We ran r2SCAN ΔSCF on r2SCAN+rVV10 geometries on a C atom (in a molecule with no bond to the surface; bonded to H, O and C) of intact adsorbed benzaldehyde on amorphous SiO₂ with a surface Si-CH₃ density of 4.1 nm⁻² (surface concentration Γ = 0.69 nm⁻²) (remark: its lab check passed, but had no case like this; one small patch, and a learned potential made the glass; at best metastable, as a reacted form is lower) and found that its binding energy Eb of the carbon 1s level with respect to the vacuum level of the surface without adsorbates (calibrated to one measured line) is 291.82 eV.
When a C atom (in C3H7O; bonded to 3 H and C; one of 2 alike) of reacted acetone (turned into C3H7O (with H from the slab, on Ru)) on Ru(0001), with a full layer of H in fcc hollows (coverage 0.99 per nm²) is calculated with RPBE ΔSCF on r2SCAN+rVV10 geometries (remark: other products may be lower; the hole is probably overscreened in this small cell), the C 1s core-level binding energy (CLBE, Fermi-level reference, aligned to one measured peak) is 284.79 eV.
When a C atom (bonded to H, 2 C and N; one of 2 alike) of intact adsorbed SiH3(NiPr2) on bare alpha-Al₂O₃ (0001) (surface concentration Γ = 0.73 nm⁻²) is calculated with PBEsol ΔSCF on r2SCAN+rVV10 geometries (remark: its lab check passed, but had no case like this; at best metastable, as a reacted form is lower), the binding energy Eb of the carbon 1s level with respect to the vacuum level of the surface without adsorbates (calibrated to one measured line) is 291.22 eV.